[r2SCAN+rVV10] monoclinic P21/c HfO₂ with 6.25% cation-site La doping and 1.56% of O sites vacant for charge compensation, epitaxial constraint: polar phase (001), biaxial strain +1%, orientation of lowest energy for this phase, 1 SQS, Hf₃₀La₂O₆₃: effective CN of La = 6.1, mean bond distance of La to its bonded neighbours = 2.366 angstrom, effective CN of Hf = 6.6, mean bond distance of Hf to its bonded neighbours = 2.134 angstrom, effective CN of O = 3.4, mean bond distance of O to its bonded neighbours = 2.140 angstrom